compound; symmetry; theory; threshold energy for direct absorption of 1 per micrometer [eV]; calculated E_onset − E_g [eV]; threshold energy for direct absorption of 10 per micrometer [eV]; direct contribution to the absorption coefficient at 589 nm [per μm]; ideal solar cell efficiency η (thickness L = 0.5 μm, direct absorption) [%]
Ac2SnBr8; C2/m; r2SCAN+rVV10 shifted to the HSE06 gap; 3.64; 0.27; 4.12; 0.00; 0.7
C10H8N2Se; P-1; r2SCAN+rVV10 shifted to the HSE06 gap; 4.00; 0.21; 4.02; 0.00; 0.0
C5H3Br2N; Pnma; r2SCAN+rVV10 shifted to the HSE06 gap; 4.64; 0.11; 4.69; 0.00; 0.0
CsSF5; P21/m; r2SCAN shifted to the HSE06 gap; 6.76; 0.05; 7.01; 0.00; 0.0
rutile-type ZrO2; P42/mnm; r2SCAN shifted to the HSE06 gap; 5.93; 0.72; 6.09; 0.00; 0.0
Ga2ZrBr6; P21/c; r2SCAN+rVV10 shifted to the HSE06 gap; 2.92; 0.12; 3.05; 0.00; 5.6
C4H7N5O; P-1; r2SCAN+rVV10 shifted to the HSE06 gap; 4.20; 0.35; 4.33; 0.00; 0.0
C7H5N3O6; P-1; r2SCAN+rVV10 shifted to the HSE06 gap; 3.90; 0.04; 3.98; 0.00; 0.1